First-principles data

cobalt monoboride (CoB) [Pnma] by LDA => ΔHf -0.50 eV atom⁻¹
CuInGa4Te8 [P-42m] by SG4 => ΔHf -0.22 eV atom⁻¹
CoCu2Al3 [C2/m] by MS-B86bl (remark: doubtful: it includes the strain energy of another functional's geometry) => ΔHf -0.36 eV atom⁻¹
Al6AsSb5 [P3m1] by r²SCAN => ΔHf -0.29 eV atom⁻¹
Au2InCuSb2 [R3m] by HSE06 => ΔHf -0.02 eV atom⁻¹
Ta5Al [Cmmm] by LDA (remark: doubtful: it includes the strain energy of another functional's geometry) => ΔHf -0.04 eV atom⁻¹
Hf2MoSi6 [C222] by rSCAN => ΔHf -0.44 eV atom⁻¹
Hf4ZnCu [P4/mmm] by vdW-DF-cx => ΔHf -0.17 eV atom⁻¹